According to r²SCAN, monoclinic Nd₂MgSnO₆ in P2₁/c has a mean atoms-in-molecules (AIM) charge on Nd of 2.20 e, a mean atoms-in-molecules (AIM) charge on Mg of 1.76 e, a mean atoms-in-molecules (AIM) charge on Sn of 2.52 e and a mean atoms-in-molecules (AIM) charge on O of -1.45 e.

According to r2SCAN+rVV10, monoclinic NaHgAlCl₆ in C2 has a mean atoms-in-molecules (AIM) charge on Na of 0.89 e, a mean atoms-in-molecules (AIM) charge on Hg of 0.88 e, a mean atoms-in-molecules (AIM) charge on Al of 2.46 e and a mean atoms-in-molecules (AIM) charge on Cl of -0.70 e.

At the r²SCAN level, tetragonal Eu₅Ge₃ in I4/mcm shows a mean atoms-in-molecules (AIM) charge on Eu of 1.10 e and a mean atoms-in-molecules (AIM) charge on Ge of -1.84 e.

According to r²SCAN, tetragonal Hf₄WIn₃ in P4/mmm has a mean atoms-in-molecules (AIM) charge on Hf of 0.99 e, a mean atoms-in-molecules (AIM) charge on W of -1.40 e and a mean atoms-in-molecules (AIM) charge on In of -0.86 e.

At the r2SCAN+rVV10 level, monoclinic SnGeSe₃ in P2₁/c shows a mean atoms-in-molecules (AIM) charge on Sn of 0.96 e, a mean atoms-in-molecules (AIM) charge on Ge of 1.01 e and a mean atoms-in-molecules (AIM) charge on Se of -0.66 e.

According to r²SCAN, triclinic K₃Mo₄O₁₃F·3H₂O in P1̄ has a mean atoms-in-molecules (AIM) charge on K of 0.90 e, a mean atoms-in-molecules (AIM) charge on Mo of 2.80 e, a mean atoms-in-molecules (AIM) charge on O of -1.05 e, a mean atoms-in-molecules (AIM) charge on H of 0.61 e and a mean atoms-in-molecules (AIM) charge on F of -0.69 e.

At the r²SCAN level, Ta3Ru2Pt in Pmma shows a mean atoms-in-molecules (AIM) charge on Ta of 1.24 e, a mean atoms-in-molecules (AIM) charge on Ru of -1.11 e and a mean atoms-in-molecules (AIM) charge on Pt of -1.50 e.

According to r²SCAN, monoclinic AgPdF₆ in Cc has a mean atoms-in-molecules (AIM) charge on Ag of 1.36 e, a mean atoms-in-molecules (AIM) charge on Pd of 1.90 e and a mean atoms-in-molecules (AIM) charge on F of -0.54 e.